Calculated properties

Ag3SbTe4 in Pm-3m
functional: DFT (PBEsol)
remark: doubtful
density of states within about 0.2 eV of the Fermi level: 0.448 states/eV per atom